Calculated properties

Task: estimate the rev-vdW-DF2 on r2SCAN+rVV10 geometries result for one Kr atom in amorphous phase of SiO2 (at one cell's bottleneck, in a ring of 7 Si and 7 O atoms, centred 2.11 Å from the nearest atom of the undisturbed glass, closest contact Kr to O 2.77 Å) (remark: not checked against measurements; a learned potential made the glass).
Answer: permeation activation energy E_P (maximum along the most favorable pathway through the glass, measured from the free gas) 1.48 eV and E_TS − E_min for diffusion (TS: highest point of the easiest path through the glass, min: lowest-energy site) 1.66 eV

Q: What does r2SCAN on r2SCAN+rVV10 geometries give for one CO molecule in Si36O75H6 model of amorphous SiO2 with a 1:6 OH-to-Si ratio (at one cell's bottleneck, centred 2.35 Å from the nearest atom of the undisturbed glass, closest contact C to O 2.55 Å) (remark: not checked against measurements; the glass is a bond-switching model; one of the path's saddles is unconfirmed, so the barrier may be too low)?
A: The permeation activation energy E_P (maximum along the most favorable pathway through the glass, measured from the free gas) is 0.50 eV and the E_TS − E_min for diffusion (TS: highest point of the easiest path through the glass, min: lowest-energy site) is 0.63 eV.

Q: What does r2SCAN+rVV10 give for one HF molecule in H-free amorphous silicon oxycarbide with 9 at.% C (Si42C10O64 model) (at one cell's bottleneck, in a ring of 10 Si, 1 C and 9 O atoms, centred 2.41 Å from the nearest atom of the undisturbed glass, closest contact H to O 1.63 Å) (remark: not checked against measurements; the glass is a bond-switching model; for the intact gas, which may also react with the glass; one of the path's saddles is unconfirmed, so the barrier may be too low)?
A: The permeation activation energy E_P (maximum along the most favorable pathway through the glass, measured from the free gas) is -0.21 eV, the E_TS − E_min for diffusion (TS: highest point of the easiest path through the glass, min: lowest-energy site) is 0.38 eV and the ZPE-corrected minus uncorrected permeation barrier is 0.08 eV.

Q: What does r2SCAN on r2SCAN+rVV10 geometries give for one HCl molecule in hydrogenated a-C containing 36 atom % H (C96H54 supercell) (at one cell's bottleneck, in a ring of 17 C atoms, centred 1.51 Å from the nearest atom of the undisturbed glass, closest contact H to C 1.92 Å) (remark: not checked against measurements; the glass is a bond-switching model; for the intact gas, which may also react with the glass)?
A: The permeation activation energy E_P (maximum along the most favorable pathway through the glass, measured from the free gas) is 2.79 eV and the E_TS − E_min for diffusion (TS: highest point of the easiest path through the glass, min: lowest-energy site) is 2.79 eV.

Task: estimate the PBE0-D3(BJ) on r2SCAN+rVV10 geometries result for one HCl molecule in 7 at.% F-doped silica glass (SiOF) modeled as Si36F8O68 (at one cell's bottleneck, in a ring of 11 Si and 11 O atoms, centred 1.74 Å from the nearest atom of the undisturbed glass, closest contact H to O 1.82 Å) (remark: not checked against measurements; the glass is a bond-switching model).
Answer: permeation activation energy E_P (maximum along the most favorable pathway through the glass, measured from the free gas) 1.06 eV and E_TS − E_min for diffusion (TS: highest point of the easiest path through the glass, min: lowest-energy site) 1.43 eV

Task: estimate the r2SCAN+rVV10 result for one N2 molecule in organosilicate glass (SiCOH) with one methyl group to three Si (modelled as Si30C10O55H30) (remark: not checked against measurements; the glass is a bond-switching model; in some cells what the saddle joins is unconfirmed, or the top is approximate, as no saddle converged, or the barrier is only a lower bound for its path).
Answer: 5-cell median of the bottleneck energy on the easiest permeation path through the glass, relative to the permeant in vacuum 0.40 eV and ZPVE-corrected permeation energy barrier (top of the easiest percolation path through the glass, free gas taken as zero, median over 5 cells) 0.44 eV

Task: estimate the rev-vdW-DF2 on r2SCAN+rVV10 geometries result for one N2 molecule in B/P co-doped amorphous silica (3 B and 2 P per 14 Si, Si28B6P4O75 supercell) (remark: not checked against measurements; the glass is a bond-switching model).
Answer: 5-cell median of the bottleneck energy on the easiest permeation path through the glass, relative to the permeant in vacuum 1.04 eV and median diffusion activation energy E_D (5 cells, maximum along the most favourable pathway through the glass, measured from the most stable site) 1.20 eV

Q: What does rev-vdW-DF2 on r2SCAN+rVV10 geometries give for one He atom in amorphous phase of Al2O3 (at one cell's bottleneck, in a ring of 6 Al and 6 O atoms, centred 1.7 Å from the nearest atom of the undisturbed glass, closest contact He to O 2.06 Å) (remark: not checked against measurements; a learned potential made the glass)?
A: The permeation activation energy E_P (maximum along the most favorable pathway through the glass, measured from the free gas) is 1.55 eV and the E_TS − E_min for diffusion (TS: highest point of the easiest path through the glass, min: lowest-energy site) is 1.26 eV.

Task: estimate the rev-vdW-DF2 on r2SCAN+rVV10 geometries result for one HCl molecule in amorphous phase of Si4O5N2 (at one cell's bottleneck, in a ring of 7 Si, 1 N and 6 O atoms, centred 2.02 Å from the nearest atom of the undisturbed glass, closest contact H to O 2.05 Å) (remark: not checked against measurements; a learned potential made the glass; for the intact gas, which may also react with the glass).
Answer: permeation activation energy E_P (maximum along the most favorable pathway through the glass, measured from the free gas) 2.82 eV and E_TS − E_min for diffusion (TS: highest point of the easiest path through the glass, min: lowest-energy site) 3.26 eV

Task: estimate the r2SCAN on r2SCAN+rVV10 geometries result for one CH4 molecule in hydrogenated amorphous silicon carbon nitride (SiCN:H) with 21 at.% H (model composition Si46N32C26H28) (at one cell's bottleneck, in a ring of 8 Si, 4 C and 4 N atoms, centred 1.51 Å from the nearest atom of the undisturbed glass, closest contact H to H 1.81 Å) (remark: not checked against measurements; the glass is a bond-switching model; for the intact gas, which may also react with the glass).
Answer: permeation activation energy E_P (maximum along the most favorable pathway through the glass, measured from the free gas) 2.74 eV and E_TS − E_min for diffusion (TS: highest point of the easiest path through the glass, min: lowest-energy site) 2.85 eV

Q: What does rev-vdW-DF2 on r2SCAN+rVV10 geometries give for one H2 molecule in organosilicate glass (SiCOH) with two methyl groups to three Si (modelled as Si27C18O45H54) (at one cell's bottleneck, in a ring of 11 Si and 11 O atoms, centred 1.8 Å from the nearest atom of the undisturbed glass, closest contact H to O 2.29 Å) (remark: not checked against measurements; the glass is a bond-switching model; the top is approximate, as no saddle converged)?
A: The permeation activation energy E_P (maximum along the most favorable pathway through the glass, measured from the free gas) is 0.34 eV and the E_TS − E_min for diffusion (TS: highest point of the easiest path through the glass, min: lowest-energy site) is 0.46 eV.

Task: estimate the rev-vdW-DF2 on r2SCAN+rVV10 geometries result for one Xe atom in a-SiN:H with 20 at.% H (Si44N62H26 model) (at one cell's bottleneck, in a ring of 8 Si and 8 N atoms, centred 1.27 Å from the nearest atom of the undisturbed glass, closest contact Xe to H 2.46 Å) (remark: not checked against measurements; the glass is a bond-switching model).
Answer: permeation activation energy E_P (maximum along the most favorable pathway through the glass, measured from the free gas) 5.22 eV and E_TS − E_min for diffusion (TS: highest point of the easiest path through the glass, min: lowest-energy site) 4.20 eV

Task: estimate the PBE0-D3(BJ) on r2SCAN+rVV10 geometries result for one Kr atom in amorphous SiBCN with 8 at.% H (Si28B24N54C8H10 model) (at one cell's bottleneck, in a ring of 8 Si, 3 B and 11 N atoms, centred 1.94 Å from the nearest atom of the undisturbed glass, closest contact Kr to H 2.37 Å) (remark: not checked against measurements; the glass is a bond-switching model).
Answer: permeation activation energy E_P (maximum along the most favorable pathway through the glass, measured from the free gas) 2.03 eV

Q: What does r2SCAN on r2SCAN+rVV10 geometries give for one Ar atom in amorphous Si30B8O72 (borosilicate glass, 4 B : 15 Si) (remark: not checked against measurements; the glass is a bond-switching model)?
A: The 5-cell median of the bottleneck energy on the easiest permeation path through the glass, relative to the permeant in vacuum is 1.12 eV and the median diffusion activation energy E_D (5 cells, maximum along the most favourable pathway through the glass, measured from the most stable site) is 1.19 eV.

Task: estimate the rev-vdW-DF2 on r2SCAN+rVV10 geometries result for one N2 molecule in amorphous ZrO2 (at one cell's bottleneck, in a ring of 5 Zr and 5 O atoms, centred 1.2 Å from the nearest atom of the undisturbed glass, closest contact N to O 2.21 Å) (remark: not checked against measurements; a learned potential made the glass; bonds of the glass change; for the intact gas, which may also react with the glass).
Answer: permeation activation energy E_P (maximum along the most favorable pathway through the glass, measured from the free gas) 4.74 eV and E_TS − E_min for diffusion (TS: highest point of the easiest path through the glass, min: lowest-energy site) 3.67 eV

Task: estimate the r2SCAN on r2SCAN+rVV10 geometries result for one N2 molecule in amorphous SiOCN with 11 at.% H (Si40O40N18C10H14 model) (at one cell's bottleneck, in a ring of 8 Si, 1 C, 2 N and 5 O atoms, centred 2.14 Å from the nearest atom of the undisturbed glass, closest contact N to H 2.38 Å) (remark: not checked against measurements; the glass is a bond-switching model; for the intact gas, which may also react with the glass).
Answer: permeation activation energy E_P (maximum along the most favorable pathway through the glass, measured from the free gas) 0.54 eV and E_TS − E_min for diffusion (TS: highest point of the easiest path through the glass, min: lowest-energy site) 0.58 eV

Q: What does r2SCAN+rVV10 give for one CO2 molecule in hydrogenated amorphous silicon carbide (SiC:H) with 42% H (modelled as Si40C44H60) (at one cell's bottleneck, in a ring of 9 Si and 9 C atoms, centred 1.19 Å from the nearest atom of the undisturbed glass, closest contact C to H 1.90 Å) (remark: not checked against measurements; the glass is a bond-switching model; for the intact gas, which may also react with the glass)?
A: The permeation activation energy E_P (maximum along the most favorable pathway through the glass, measured from the free gas) is 2.14 eV, the E_TS − E_min for diffusion (TS: highest point of the easiest path through the glass, min: lowest-energy site) is 2.01 eV and the ZPE-corrected minus uncorrected permeation barrier is 0.04 eV.

Q: What does PBE0-D3(BJ) on r2SCAN+rVV10 geometries give for one Kr atom in hybrid organosilica glass (SiCOH) with CH2 substituted for one in four bridging oxygens (simulation cell Si32C16O48H32) (at one cell's bottleneck, in a ring of 12 Si, 3 C and 9 O atoms, centred 1.58 Å from the nearest atom of the undisturbed glass, closest contact Kr to H 2.45 Å) (remark: not checked against measurements; the glass is a bond-switching model)?
A: The permeation activation energy E_P (maximum along the most favorable pathway through the glass, measured from the free gas) is 0.51 eV and the E_TS − E_min for diffusion (TS: highest point of the easiest path through the glass, min: lowest-energy site) is 0.82 eV.

Task: estimate the r2SCAN on r2SCAN+rVV10 geometries result for one NH3 molecule in amorphous BN with sp² bonding (at one cell's bottleneck, in a ring of 8 B and 8 N atoms, centred 1.71 Å from the nearest atom of the undisturbed glass, closest contact H to B 1.95 Å) (remark: not checked against measurements; the glass is a bond-switching model; for the intact gas, which may also react with the glass; a lower path may be missing).
Answer: permeation activation energy E_P (maximum along the most favorable pathway through the glass, measured from the free gas) 2.69 eV and E_TS − E_min for diffusion (TS: highest point of the easiest path through the glass, min: lowest-energy site) 5.30 eV

Q: What does r2SCAN+rVV10 give for one triplet O2 molecule in phosphosilicate glass with one P to eight Si (modelled as Si32P4O74) (at one cell's bottleneck, in a ring of 6 Si, 1 P and 7 O atoms, centred 1.99 Å from the nearest atom of the undisturbed glass, closest contact O to O 2.48 Å) (remark: not checked against measurements; the glass is a bond-switching model; the search can miss sites where the gas takes an electron or reacts)?
A: The permeation activation energy E_P (maximum along the most favorable pathway through the glass, measured from the free gas) is 0.77 eV, the E_TS − E_min for diffusion (TS: highest point of the easiest path through the glass, min: lowest-energy site) is 1.08 eV and the ZPE-corrected minus uncorrected permeation barrier is 0.05 eV.

Task: estimate the r2SCAN+rVV10 result for one He atom in organosilicate glass (SiCOH) with one methyl group to each Si (modelled as Si22C22O33H66) (at one cell's bottleneck, in a ring of 14 Si and 14 O atoms, centred 1.59 Å from the nearest atom of the undisturbed glass, closest contact He to H 2.17 Å) (remark: not checked against measurements; the glass is a bond-switching model).
Answer: permeation activation energy E_P (maximum along the most favorable pathway through the glass, measured from the free gas) 0.24 eV, E_TS − E_min for diffusion (TS: highest point of the easiest path through the glass, min: lowest-energy site) 0.26 eV and ZPE-corrected minus uncorrected permeation barrier 0.03 eV

Task: estimate the rev-vdW-DF2 on r2SCAN+rVV10 geometries result for one CO molecule in a-Si:H with C_H = 10 at.% (simulation cell: H12Si108) (at one cell's bottleneck, in a ring of 11 Si atoms, centred 1.27 Å from the nearest atom of the undisturbed glass, closest contact C to H 2.22 Å) (remark: not checked against measurements; a learned potential made the glass; for the intact gas, which may also react with the glass; the gas is partly an ion, which semilocal DFT favours).
Answer: permeation activation energy E_P (maximum along the most favorable pathway through the glass, measured from the free gas) 2.06 eV and E_TS − E_min for diffusion (TS: highest point of the easiest path through the glass, min: lowest-energy site) 1.92 eV

Task: estimate the r2SCAN on r2SCAN+rVV10 geometries result for one Ar atom in amorphous Al2SiO5 (at one cell's bottleneck, in a ring of 3 Al, 3 Si and 6 O atoms, centred 1.62 Å from the nearest atom of the undisturbed glass, closest contact Ar to O 2.43 Å) (remark: not checked against measurements; a learned potential made the glass; bonds of the glass change).
Answer: permeation activation energy E_P (maximum along the most favorable pathway through the glass, measured from the free gas) 3.18 eV and E_TS − E_min for diffusion (TS: highest point of the easiest path through the glass, min: lowest-energy site) 3.16 eV

Task: estimate the PBE0-D3(BJ) on r2SCAN+rVV10 geometries result for one N2 molecule in amorphous phase of HfSiO4 (at one cell's bottleneck, in a ring of 2 Hf, 6 Si and 8 O atoms, centred 1.5 Å from the nearest atom of the undisturbed glass, closest contact N to O 2.46 Å) (remark: not checked against measurements; a learned potential made the glass; bonds of the glass change).
Answer: permeation activation energy E_P (maximum along the most favorable pathway through the glass, measured from the free gas) 1.20 eV and E_TS − E_min for diffusion (TS: highest point of the easiest path through the glass, min: lowest-energy site) 1.54 eV